DFT results

| crystal | space group | functional | result |
|---|---|---|---|
| MoSe6ICl6 | P-1, No. 2 | r2SCAN+U+rVV10 | average Bader charge of Mo 2.14 e; average Bader charge of Se 0.13 e; average Bader charge of I 0.16 e; average Bader charge of Cl -0.51 e |
| Ca2FeO3Cl | P4/nmm, No. 129 | r2SCAN meta-GGA | average iron spin moment with its induced spin polarisation included 4.68 Bohr magnetons |